When PbSnSeTe [R3m] is calculated with DFT (LDA), the E$_{f}$ is -0.39 eV per atom.
When Cs$_{2}$SnTe$_{4}$Zn$_{2}$ [C2/m] is calculated with DFT-PBEsol, the E$_{f}$ is -0.64 eV per atom.
We ran optPBE-vdW on AgAlTa [Imma] and found that its E$_{f}$ is 0.04 eV per atom.
We ran DFT-PBEsol on BeCd$_{3}$STe$_{3}$ [R3m] and found that its E$_{f}$ is -0.37 eV per atom.
We ran DFT-HSE06 on B$_{6}$Hf$_{2}$Y [P6/mmm] (remark: doubtful: it includes the strain energy of another functional's geometry) and found that its E$_{f}$ is -0.94 eV per atom.
When CsLuTe$_{2}$ [R$\bar{3}$m] is calculated with AM05, the E$_{f}$ is -1.38 eV per atom.
When Hf3S2Se3Te [P3m1] is calculated with DFT-PBEsol (remark: doubtful: it includes the strain energy of another functional's geometry), the E$_{f}$ is -1.32 eV per atom.
We ran rVV10 on PNO2Br6 [C2/m] and found that its E$_{f}$ is -0.26 eV per atom.
We ran DFT (LDA) on ordered W$_{0.5}$Mo$_{0.5}$Ni [Pm] (remark: doubtful: it includes the strain energy of another functional's geometry) and found that its E$_{f}$ is -0.04 eV per atom.
We ran SCAN on ordered PtCd$_{0.5}$Zn$_{0.5}$ [Pmmm] and found that its E$_{f}$ is -0.46 eV per atom.
When Ca2Ir [Fm-3m] is calculated with DFT-r2SCAN, the E$_{f}$ is -0.24 eV per atom.
When Mo$_{5}$Ru$_{3}$ [Cmmm] is calculated with DFT-PBEsol, the E$_{f}$ is 0.17 eV per atom.